A Si dangling bond (backed by three Si, a centre of the Pb family) near the interface of Si4O5N2/Si(001) (0.9 Å into the Si from interface 1) was studied in HSE (remark: one site in one model; this method failed its lab check), where its transition level above valence band of Si (0/-1) equals 1.08 eV.

The band of the bend of GeH bonded to three Ge (2 modes per cell) at the reacting site after the step Si2H6(g) → Si2H5* + H* (at neighbouring atoms of two dimers in one row (bare Ge and bare Ge)) on clean Ge(001)-2×1 (2.6 nm² cell) was studied in r2SCAN+rVV10 (remark: the product may have lower forms), where its harmonic wavenumber of the band's lowest mode equals 552 cm-1 and its harmonic wavenumber of the band's highest mode equals 562 cm-1.